Calculated properties

formula  space group  case  method  remark  result
aqueous [Cu(H3SiO4)(H2O)5]⁺  -  octahedral, doublet, ligand bound by 1 O, protonated at O ×3; ligand, in any protonation state: silicate  B3LYP-D4/C-PCM with no outer waters  -  highest harmonic wavenumber 3844 cm-1
LaIr2As2  No. 129  r2SCAN-optimized geometry  r2SCAN + Boltzmann transport with a constant relaxation time  this method missed its lab check on Hall coefficients for a constant mean free path  ordinary weak-field Hall coefficient at 295 K (negative if electron-like) (field along a) 3.29 ×10⁻¹⁰ m³/C; ordinary weak-field Hall coefficient at 295 K (negative if electron-like) (field along c) 3.64 ×10⁻¹⁰ m³/C; ordinary weak-field Hall coefficient at 295 K (negative if electron-like) (averaged over directions) 3.41 ×10⁻¹⁰ m³/C
C interstitial at the 53° asymmetric GB (12 -10 -2 3)/(-4 -6 10 13) in hcp Ru  -  site no. 3 of 123 in order of increasing energy from a machine-learning potential, 0.77 solutes per nm²  r2SCAN + Landauer transport  this method missed its lab check on pure metals' clean boundaries  specific resistance added to the clean boundary's -0.007 fΩ m²; specific resistance 0.779 fΩ m²; mean electron reflection probability (incident from the (12 -10 -2 3) grain) 51.6 %; mean electron reflection probability (incident from the (-4 -6 10 13) grain) 58.9 %; Landauer conductance per area 0.7091 ×10¹⁵ S/m²
cyclo[CCHCHCHCH]* -> cyclo[CCCHCHCH]* + H* on Si-terminated Mo3Si(110)  -  -  r2SCAN+rVV10//rev-vdW-DF2  the same calculation in rev-vdW-DF2 missed its lab check  activation barrier from the adsorbed reactant 1.04 eV
the aqueous cleavage of the Si-N bond of Si(NH2)3-NH2 (a cluster model of silicon nitride) by water (helped by H3PO4)  -  3 further explicit waters, etchant at 1 mol/L, associative path  LC-ωPBE-D3(BJ)/SMD//B3LYP-D4  this method missed its lab check  Gibbs energy of the reactant complex relative to the separated reactants (25 °C) -29.1 kJ/mol; Gibbs energy of the first transition state relative to the separated reactants (Si-O forms, 25 °C) 7.3 kJ/mol; Gibbs energy of the first intermediate relative to the separated reactants (adduct, 25 °C) -34.6 kJ/mol; Gibbs energy of the second transition state relative to the separated reactants (H transfer, 25 °C) -16.7 kJ/mol; Gibbs energy of the second intermediate relative to the separated reactants (adduct, 25 °C) -23.1 kJ/mol; Gibbs energy of the third intermediate relative to the separated reactants (adduct, 25 °C) -78.0 kJ/mol
ferroelectric orthorhombic (Pca2_1) Hf0.5Zr0.5O2(001) sandwiched between short-circuited Si-terminated CoSi2(001) electrodes  -  8 cation planes thick, ordered alloy, fluorite-type CoSi2 strained to fit the film, abrupt single-domain model, polarization counted from cubic fluorite, with 1 O removed for each outermost cation at its top interface  LDA on r2SCAN+rVV10 geometries  not checked against measurements; the electrode is strained by up to 5.1%; such voltages were far off in lab checks, mostly with the wrong sign  built-in voltage (top electron barrier minus bottom, at zero displacement field) -0.39 V
contact between two silicon-terminated (111) faces of fluorite-phase NiSi2 with 8 nitrogen atoms per square nanometer in between  -  written from bottom to top, close-packed rows parallel, upper lead a twin of the lower  DFT-PBEsol  the same calculation in r2SCAN missed its lab check; an idealized interface; the parted faces rebuild; a lower structure may exist  work of separation (at the weakest cut) 2.07 J/m²
cluster of 4 Ir atoms on a single layer of 1T-PtSe2  -  -  r2SCAN+rVV10  this method missed its lab check; reactions weren't searched for, so a lower one may exist  energy of a form that breaks surface bonds, relative to the lowest intact form -3.95 eV
cyclo[CH2CH2CH2CH2CH2CH2] adsorbed on Al-terminated Al3Ti(110)  -  -  RPBE//rev-vdW-DF2  the same calculation in rev-vdW-DF2 missed its lab check  adsorption energy (negative if bound) 0.18 eV; formation energy (against CH4(g) and H2(g)) 4.90 eV
hydrogen interstitial (H_i) in amorphous InGaZnO4  -  averaged over 8 sites with the hydroxyl O coordinated by 1 In and 1 Ga, E_F at the CBM, referenced to ½H2  hybrid DFT (HSE06)  a learned potential made the glass; not checked against measurements  formation energy (charge +1) -0.87 eV
gas-phase ligand-exchange pathway from Cu(acac)2 + Zn(C2H5)2 to Cu(C2H5)(acac) + Zn(C2H5)(acac)  -  acac: acetylacetonate  PW6B95-D3(BJ)//ωB97X-D3(BJ)  not checked against measurements; the saddle lies below the separated products  activation enthalpy at 298 K (from separated reactants, doublet path) -24.1 kJ/mol
Heusler LuCu2In  Fm-3m  (111) top surface, current along [10-1], single crystal with fully diffuse surfaces  r2SCAN + a Boltzmann size-effect model  not checked against measurements; its bulk resistivity comes from a calculation that missed its lab check  thin-film resistivity at 295 K (5 nm thick) 32.0 μΩ cm; thin-film resistivity at 295 K (10 nm thick) 22.8 μΩ cm; thin-film resistivity at 295 K (20 nm thick) 18.1 μΩ cm
amorphous SiO2 with 4.1 OH per 100 Å² of surface  -  1-octanethiol adsorbed, surface cell area 2.90 nm²  r2SCAN+rVV10  not checked against measurements; one patch of a glass that a learned potential made; the slab has a lower form  molecular adsorption energy (negative if bound) -1.04 eV
amorphous SiO2 containing one OH for every six silicon atoms (simulated as Si36O75H6)  -  reaction Si-OH + HCl → Si-Cl + H2O of one molecule with one Si-OH bond, at one 1.62 Å bond picked as typical, with the attacked Si bonded to 4 O, and the leaving O to 1 H and 1 Si at an angle of 115° to the bond, at the transition state  r2SCAN+rVV10  the glass is a bond-switching model; leaves out any barrier to the bond's final parting  Bader charge of the attacked Si 3.23 e; Bader charge of the leaving O -1.43 e; Bader charge of the molecule's Cl -0.72 e; Bader charge of the transferred H 0.67 e
amorphous InGaO_x (In/Ga = 3/1)  -  O atom (bonded to 4 In; 3.00 Å from the defect) at an O vacancy holding one H (charge +1; as H on metal; the missing O was bonded to 3 In and 1 Ga; nearest metals In at 2.1 Å, In at 2.4 Å, In at 2.5 Å, Ga at 3.2 Å and Ga at 3.4 Å)  DFT (r2SCAN)  such values missed their lab check; a learned potential made the glass; includes a lasting rearrangement of the glass  quadrupole coupling C_Q of ¹⁷O -2.88 MHz; field-gradient asymmetry η 0.43
the reaction Ta(NH2)Cl4* → TaCl4* + NH2* on N-terminated ε-TaN(10-11)  -  -  RPBE//rev-vdW-DF2  a bond is so stretched that an adsorbate may be little more than its pieces  activation barrier from the adsorbed reactant 0.12 eV
the aqueous cleavage of the Si-O bond of SiF3-OSi(OH)3 (a cluster model of SiO2) by OH⁻  -  3 further explicit waters, etchant at 1 mol/L, associative path  PBE0-D3(BJ)/SMD//B3LYP-D4  this method missed its lab check; the change with temperature is unreliable  log10 of the Eyring rate per bond in s⁻¹ (80 °C, 1 mol/L of etchant) 2.3
clean Si(001)-(2×1) apart from the reaction site  -  reaction SiHCl2* → SiHCl* + Cl* (decomposition of an adsorbed fragment; the group's Cl moves to a surface Si atom that is three or more bonds from its site, and its Si atom bonds to a surface Si atom that is two bonds from its site) at the two atoms of one dimer (Si-SiHCl2 and Si-H), 2.36 nm² supercell  rev-vdW-DF2//r2SCAN+rVV10  r2SCAN+rVV10 missed its lab check on barriers; a state with two lone dangling bonds may have a lower, spin-polarized form  activation barrier (from the start of the path) 0.61 eV; reverse barrier 0.95 eV; overall barrier (largest rise from any state to a later one) 0.61 eV
Pt on Ta's site in amorphous Ta4N5  -  mean over sites  PBEsol on r2SCAN geometries  not checked against measurements; a learned potential made the glass; some hops don't start from their lowest state; some hops differ from the host atom's; sites were chosen for an easy hop of the host's atom  binding energy to a neighbouring Ta vacancy (positive if they attract) -0.44 eV
gas-phase dissociative ionization e⁻ + MoOCl(NEt2) → MoO(NEt2)⁺ (rearranged) + Cl + 2 e⁻  -  -  PBE0-D3(BJ)//ωB97X-D3(BJ)  not checked against measurements; a ground state's spin is unsure  thermochemical threshold energy at 0 K 11.12 eV
aqueous conversion of [Ba(C2H3O2)(H2O)7]⁺ (dodecahedral, singlet, ligand bound by 1 carboxyl O) to [Ba(C2H3O2)(H2O)8]⁺ (capped square antiprismatic, singlet, ligand bound by 1 carboxyl O)  -  balanced by liquid water; ligand, in any protonation state: acetate  ωB97M-V/SMD//B3LYP-D4 with 12 explicit outer waters and a learned potential's vibrations  not checked against measurements; unsure by about 10 kJ/mol  standard Gibbs energy change at 25 °C 4.0 kJ/mol
polar orthorhombic (Pca21) HfO2  -  stress-free  hybrid DFT (HSE06)  -  mean static permittivity (at fixed strain) 20.8; static permittivity along the long axis a (at fixed strain) 18.4; static permittivity along b (at fixed strain) 22.6; static permittivity along the polar axis c (at fixed strain) 21.3
InP(001)-2×2:H  -  neutral Ge atom on In's site, one H per dimer, 1.39 nm² cell  RPBE//r2SCAN+rVV10  r2SCAN+rVV10 missed its lab check  segregation energy from the tenth atomic layer to the fourth atomic layer (negative if favourable) -0.27 eV; segregation energy from the tenth atomic layer to the sixth atomic layer (negative if favourable) -0.06 eV; segregation energy from the tenth atomic layer to the eighth atomic layer (negative if favourable) -0.01 eV
IrAl  No. 221  cleavage fracture on (100) planes, cleaved between atomic layers 1.50 Å apart, one surface Al-terminated and the other Ir-terminated  DFT (r2SCAN)  -  rigid separation energy (at a rigid opening of 1.05 Å) 3.285 J/m²; rigid separation energy (at a rigid opening of 1.4 Å) 4.318 J/m²; rigid separation energy (at a rigid opening of 1.9 Å) 5.391 J/m²; rigid separation energy (at a rigid opening of 2.6 Å) 6.275 J/m²; rigid separation energy (at a rigid opening of 3.6 Å) 6.840 J/m²; rigid separation energy (rigidly separated, far apart) 7.026 J/m²